hydroxylated (101) surface of α-cristobalite SiO2, 4.9 OH nm⁻², all single silanols, reaction O-SiMe3* + H → O-SiMe2* + CH4 (ligand's removal by a hydrogen atom; following O-H* + SiMe3(NMe2) → O-SiMe3* + HNMe2; the grafted Si is bonded to one O of the surface), in-plane supercell area 1.63 nm²; transition-state theory on RPBE//r²SCAN+rVV10 (remark: not checked against measurements; a lower path may exist); log₁₀ of the rate of crossing the barrier from the gas, per free site, in s⁻¹, at p = 1 Torr and T = 100 °C: -8.4; log₁₀ of the rate of crossing the barrier from the gas, per free site, in s⁻¹, at p = 1 Torr and T = 200 °C: -5.6; log₁₀ of the rate of crossing the barrier from the gas, per free site, in s⁻¹, at p = 1 Torr and T = 300 °C: -3.9; log₁₀ of the rate of crossing the barrier from the gas, per free site, in s⁻¹, at p = 1 Torr and T = 400 °C: -2.6
one Ca atom on free-standing graphene with a N-substituted C monovacancy (3 N atoms replacing the rim atoms); r²SCAN+rVV10 (remark: this method missed its lab check); Eb at the lowest-energy site, relative to the free atom (positive = bound): 5.23 eV; transition-state energy for penetration relative to the free atom: 0.11 eV; energy at the most stable site relative to bulk Ca: -3.00 eV; E_f of the penetration transition state (μ_Ca = bulk Ca): 2.35 eV; energy relative to an adatom on the pristine sheet at its deepest site: -4.04 eV; energy change from an adatom on the pristine sheet to the transition state for crossing the sheet: 1.30 eV